DFT results

| formula | symmetry | case | functional | remark | result |
|---|---|---|---|---|---|
| TiO2 in the brookite structure with substitution of 1 Hf for Ti per 16 f.u. | - | sp. gr. P1, zero external stress | HSE06 on r2SCAN+rVV10 geometries | not checked against measurements; the brookite cell's phonons weren't tested | calculated energy gap 3.94 eV |
| the reaction COOH* → CO2* + H* on Al-terminated RuAl(100) | - | - | harmonic transition-state theory on r2SCAN+rVV10//rev-vdW-DF2 | the same calculation in rev-vdW-DF2 missed its lab check on barriers | log10 k_fwd (s⁻¹) at 200 °C 1.6; log10 k_fwd (s⁻¹) at 300 °C 3.5; log10 k_fwd (s⁻¹) at 400 °C 4.8; log10 k_b (s⁻¹ per site, unit coverages) at 300 °C -3.0 |
| H interstitial defect in a low-density amorphous InGaZnO4 network (5.24 g cm⁻³) | - | sample #3, 168 atoms | HISS | a learned potential made the glass; the activation energy is too high, to judge by measurements | migration energy for long-range transport measured from the global-minimum site, charge state +1 1.37 eV |
| interstitial H at the (114)[1-10] symmetric tilt grain boundary in C11b MoSi2 | - | 0.81 nm² per solute atom | r²SCAN | not checked against measurements; the host has moments that may be an artifact; the fracture surfaces are metastable | solute-induced change in the work of separation per solute atom in the Rice-Wang model, lowest-energy site on either fracture surface (negative = embrittling) -0.70 eV; solute-induced change in work of separation, with the solute at its most stable site on either fracture surface -0.14 J m⁻²; E(solute at its most stable site on either fracture surface) − E(solute on an interstitial site in bulk MoSi2) -1.59 eV |
| fluorinated wurtzite ZnO (10-10) surface with an F coverage of 11.9 nm⁻² | - | ligand transfer F* + HI → I* + HF, which hands I to a top Zn atom (originally bonded to 4 F and 1 O), 1.34 nm² surface cell | rev-vdW-DF2//r2SCAN+rVV10 | not checked against measurements; the surface is metastable, as it has a lower form | adsorption energy before reaction (negative if bound) -0.29 eV; reaction energy from the separated reactants to the separated products -0.78 eV; ΔE from separated reactants to adsorbed products, prior to desorption -0.88 eV; energy change on desorption of the gaseous product 0.09 eV |
| the gas-phase dissociative ionization e⁻ + Ta(NtBu)(NH2) → Ta(NtBu) + NH2⁺ + 2 e⁻ | - | - | B2GP-PLYP-D3(BJ)//ωB97X-D3(BJ) | not checked against measurements; spin-contaminated | thermodynamic threshold (T = 0 K) 15.10 eV |
| quartz (SiO2) | No. 154 | arsenic–hydrogen defect pair (As_Si–H_i), charge state 0 | r²SCAN | such values missed their lab check | initial-state O 1s core-level binding energy shift relative to the pristine crystal for an atom 1.3 Å from the defect center 0.32 eV; initial-state O 1s core-level binding energy shift relative to the pristine crystal for an atom 1.7 Å from the defect center -0.03 eV; initial-state O 1s core-level binding energy shift relative to the pristine crystal for an atom 1.8 Å from the defect center 0.08 eV; initial-state O 1s core-level binding energy shift relative to the pristine crystal for an atom 2.0 Å from the defect center -0.82 eV; initial-state O 1s core-level binding energy shift relative to the pristine crystal for an atom 3.4 Å from the defect center -0.04 eV; initial-state O 1s core-level binding energy shift relative to the pristine crystal for an atom 3.5 Å from the defect center -0.18 eV |
| diamond cubic Si | No. 227 | cadmium in an interstitial position, total magnetic moment 1 μB for q = +1 and 0 μB for q = 0, metastable configuration at q = +1 | r²SCAN | one charge is never the lowest (negative U); one vibration describes it poorly; one charge would lose its carrier to a band; from an extrapolated curve; such values missed their lab check | Huang-Rhys parameter for charge state +1, from the relaxed geometry of charge state 0 22 |